a learned potential, which relaxed it where DFT didn't predicts that LiFe6PdN2 (P4/mmm) has a volume after relaxation with a machine-learning potential only of 10.99 Å³ per atom, a formation energy E_f from a purely MLIP-based relaxation of -0.142 eV/atom and a MLIP hull distance at the MLIP-optimized geometry of 31 meV atom⁻¹. a learned potential, which relaxed it where DFT didn't gives NiMnSO5 (C2/c) a volume after relaxation with a machine-learning potential only of 11.36 Å³ per atom, a formation energy E_f from a purely MLIP-based relaxation of -1.641 eV/atom and a MLIP hull distance at the MLIP-optimized geometry of 90 meV atom⁻¹.